| Crystal | Symmetry | Method | B$_{0}$ [GPa] |
|---|---|---|---|
| TiZnGa | P$\bar{6}$m2, #187 | SevenNet-l3i5 (machine-learned potential) | 119 |
| HfTa2C3 | Immm | SevenNet-0 (machine-learned potential) | 303 |
| ScZrNi$_{4}$Al$_{2}$ | P$\bar{6}$m2, #187 | HSE06 | 140 |
| NaZnSeH | R$\bar{3}$m, #166 | PBEsol | 35 |
| AgCuAl2O4 | P-6m2 | MACE-MPA-0 (machine-learned potential) | 164 |
| Cd2GeSiN4 | I-4 | GAM | 142 |
| In2Ga2AlN5 | R3m | PET-OMat-S (machine-learned potential) | 145 |
| B1 vanadium monocarbide | - | r2SCAN | 322 |
| RbBaSrTlI$_{6}$ | R3, #146 | PBEsol | 14 |
| Cs$_{2}$LiIrCl$_{6}$ | Fm$\bar{3}$m, #225 | PBEsol | 25 |
| Zr$_{2}$CO | P4/mmm, #123 | MACE-MPA-0 (machine-learned potential) | 252 |
| Rh5Ni | P4/mmm | HSE06 | 278 |
| SnCuP | P-62m | PET-OMAD-S (machine-learned potential) | 90 |
| LiCa$_{2}$PO | P4/mmm, #123 | PBEsol | 72 |
| Ta$_{5}$Cr | P$\bar{3}$m1, #164 | HSE03 | 201 |
| YNiSi | P4/nmm, #129 | PBEsol | 106 |
| YScS$_{3}$ | C2/m, #12 | HSE06+D3(BJ) | 45 |
| Sc$_{3}$GeO | Pm$\bar{3}$m, #221 | LDA | 125 |
| SrCo$_{2}$Al$_{9}$ | P6/mmm, #191 | PBEsol | 89 |
| CuTlSe$_{2}$ | I$\bar{4}$2d, #122 | PBEsol | 56 |
| La$_{2}$CdO$_{2}$ | I4/mmm, #139 | PET-OMat-S (machine-learned potential) | 48 |
| ScCdGaAl | Pmmm, #47 | PBEsol | 84 |
| Li$_{2}$GaAlO$_{4}$ | I$\bar{4}$, #82 | LDA | 106 |
| Mo$_{2}$WMn$_{6}$Pt$_{3}$ | C2/m, #12 | MACE-MPA-0 (machine-learned potential) | 176 |
| NbTe$_{2}$Br$_{2}$ | P$\bar{1}$, #2 | rVV10 | 27 |
| Ag$_{2}$ZnIn | R3m, #160 | PET-MAD-S 1.6 (machine-learned potential) | 61 |
| Fe$_{3}$CoPt$_{2}$ | P4/mmm, #123 | MACE-MPA-0 (machine-learned potential) | 202 |
| TiSn3Te4S4 | P2/m | r2SCAN+rVV10 | 29 |
| SrRuIrGa$_{2}$ | I$\bar{4}$m2, #119 | PET-OMat-S (machine-learned potential) | 68 |
| MgIn2Se2S2 | P1 | PBEsol | 29 |
| MoNi3 | P63/mmc | HSE06 | 250 |
| K$_{2}$Pt$_{3}$Se$_{4}$ | Fmmm, #69 | PBEsol | 23 |